Simulation summary

## Mn3Se2S (P63/mmc)
r2SCAN+rVV10 results
E_form: -0.98 eV atom⁻¹